Simulation summary

formula & symmetry & system & functional & remark & (3+/1+) thermodynamic transition level above the valence band edge [eV] & (3+/1+) thermodynamic transition level below the conduction band edge [eV] \\
\hline
CsSm(CO3)2 & C2/c & interstitial Sm & HSE06 hybrid DFT & 4f levels left out & 3.57 & 2.47 \\